Simulation summary

* gaseous NbS, name: niobium monosulfide: G0W0@ωB97X-D3(BJ)//ωB97X-D3(BJ) (remark: not checked against measurements) electron binding energy of occupied level 7, numbered downward from the highest with degenerate levels taken together 38.5 eV
* gaseous pyrrolidine: G0W0@ωB97X-D3(BJ)//ωB97X-D3(BJ) electron binding energy of occupied level 7, numbered downward from the highest with degenerate levels taken together 16.0 eV, electron binding energy of occupied level 8, numbered downward from the highest with degenerate levels taken together 17.1 eV, electron binding energy of occupied level 9, numbered downward from the highest with degenerate levels taken together 19.2 eV, electron binding energy of occupied level 10, numbered downward from the highest with degenerate levels taken together 20.0 eV
* gaseous FeMe, name: methyliron: G0W0@ωB97X-D3(BJ)//ωB97X-D3(BJ) (remark: not checked against measurements) electron binding energy of occupied level 7, numbered downward from the highest with degenerate levels taken together 11.1 eV, electron binding energy of occupied level 8, numbered downward from the highest with degenerate levels taken together 13.5 eV, electron binding energy of occupied level 9, numbered downward from the highest with degenerate levels taken together 13.6 eV, electron binding energy of occupied level 10, numbered downward from the highest with degenerate levels taken together 21.3 eV
* gaseous GeI2, name: diiodogermylene: G0W0@ωB97X-D3(BJ)//ωB97X-D3(BJ) (remark: not checked against measurements) electron binding energy of occupied level 7, numbered downward from the highest with degenerate levels taken together 20.9 eV, electron binding energy of occupied level 8, numbered downward from the highest with degenerate levels taken together 21.8 eV
* gaseous MoO2Cl(NH2), name: amidochlorodioxomolybdenum: G0W0@ωB97X-D3(BJ)//ωB97X-D3(BJ) (remark: not checked against measurements) electron binding energy of occupied level 7, numbered downward from the highest with degenerate levels taken together 14.0 eV, electron binding energy of occupied level 8, numbered downward from the highest with degenerate levels taken together 14.1 eV, electron binding energy of occupied level 9, numbered downward from the highest with degenerate levels taken together 14.6 eV, electron binding energy of occupied level 10, numbered downward from the highest with degenerate levels taken together 14.8 eV, electron binding energy of occupied level 11, numbered downward from the highest with degenerate levels taken together 15.8 eV, electron binding energy of occupied level 12, numbered downward from the highest with degenerate levels taken together 18.1 eV
* gaseous WClBr, name: bromochlorotungsten: G0W0@ωB97X-D3(BJ)//ωB97X-D3(BJ) (remark: not checked against measurements; a ground state's spin is unsure) electron binding energy of occupied level 7, numbered downward from the highest with degenerate levels taken together 12.4 eV, electron binding energy of occupied level 8, numbered downward from the highest with degenerate levels taken together 12.7 eV, electron binding energy of occupied level 9, numbered downward from the highest with degenerate levels taken together 13.6 eV, electron binding energy of occupied level 10, numbered downward from the highest with degenerate levels taken together 13.9 eV, electron binding energy of occupied level 11, numbered downward from the highest with degenerate levels taken together 23.8 eV, electron binding energy of occupied level 12, numbered downward from the highest with degenerate levels taken together 24.7 eV
* gaseous Cu(hfac)(vtms), name: (hexafluoroacetylacetonato)(vinyltrimethylsilane)copper: G0W0@ωB97X-D3(BJ)//ωB97X-D3(BJ) (remark: not checked against measurements) electron binding energy of occupied level 7, numbered downward from the highest with degenerate levels taken together 11.1 eV, electron binding energy of occupied level 8, numbered downward from the highest with degenerate levels taken together 11.2 eV, electron binding energy of occupied level 9, numbered downward from the highest with degenerate levels taken together 11.5 eV, electron binding energy of occupied level 10, numbered downward from the highest with degenerate levels taken together 11.7 eV, electron binding energy of occupied level 11, numbered downward from the highest with degenerate levels taken together 12.5 eV, electron binding energy of occupied level 12, numbered downward from the highest with degenerate levels taken together 13.9 eV
* gaseous BMe2(OAc), name: (acetato)dimethylborane: G0W0@ωB97X-D3(BJ)//ωB97X-D3(BJ) electron binding energy of occupied level 7, numbered downward from the highest with degenerate levels taken together 14.2 eV, electron binding energy of occupied level 8, numbered downward from the highest with degenerate levels taken together 15.1 eV, electron binding energy of occupied level 9, numbered downward from the highest with degenerate levels taken together 15.2 eV, electron binding energy of occupied level 10, numbered downward from the highest with degenerate levels taken together 17.0 eV, electron binding energy of occupied level 11, numbered downward from the highest with degenerate levels taken together 17.6 eV, electron binding energy of occupied level 12, numbered downward from the highest with degenerate levels taken together 17.6 eV
* gaseous InMe(OtBu), name: (tert-butoxo)(methyl)indium: G0W0@ωB97X-D3(BJ)//ωB97X-D3(BJ) (remark: not checked against measurements) electron binding energy of occupied level 7, numbered downward from the highest with degenerate levels taken together 12.1 eV, electron binding energy of occupied level 8, numbered downward from the highest with degenerate levels taken together 12.9 eV, electron binding energy of occupied level 9, numbered downward from the highest with degenerate levels taken together 13.0 eV, electron binding energy of occupied level 10, numbered downward from the highest with degenerate levels taken together 13.8 eV, electron binding energy of occupied level 11, numbered downward from the highest with degenerate levels taken together 14.0 eV, electron binding energy of occupied level 12, numbered downward from the highest with degenerate levels taken together 15.1 eV
* gaseous GeCl2(py), name: dichloro(pyridine)germanium: G0W0@ωB97X-D3(BJ)//ωB97X-D3(BJ) electron binding energy of occupied level 7, numbered downward from the highest with degenerate levels taken together 11.6 eV, electron binding energy of occupied level 8, numbered downward from the highest with degenerate levels taken together 12.2 eV, electron binding energy of occupied level 9, numbered downward from the highest with degenerate levels taken together 12.5 eV, electron binding energy of occupied level 10, numbered downward from the highest with degenerate levels taken together 14.2 eV, electron binding energy of occupied level 11, numbered downward from the highest with degenerate levels taken together 15.0 eV, electron binding energy of occupied level 12, numbered downward from the highest with degenerate levels taken together 16.0 eV
* gaseous Ge(SiH3)3, name: tris(silyl)germanium: G0W0@ωB97X-D3(BJ)//ωB97X-D3(BJ) (remark: not checked against measurements) electron binding energy of occupied level 7, numbered downward from the highest with degenerate levels taken together 15.5 eV, electron binding energy of occupied level 8, numbered downward from the highest with degenerate levels taken together 17.9 eV, electron binding energy of occupied level 9, numbered downward from the highest with degenerate levels taken together 18.9 eV
* gaseous SiMe3(StBu), name: (tert-butanethiolato)trimethylsilane: G0W0@ωB97X-D3(BJ)//ωB97X-D3(BJ) electron binding energy of occupied level 7, numbered downward from the highest with degenerate levels taken together 13.2 eV, electron binding energy of occupied level 8, numbered downward from the highest with degenerate levels taken together 13.7 eV, electron binding energy of occupied level 9, numbered downward from the highest with degenerate levels taken together 13.9 eV, electron binding energy of occupied level 10, numbered downward from the highest with degenerate levels taken together 14.4 eV, electron binding energy of occupied level 11, numbered downward from the highest with degenerate levels taken together 15.0 eV, electron binding energy of occupied level 12, numbered downward from the highest with degenerate levels taken together 15.3 eV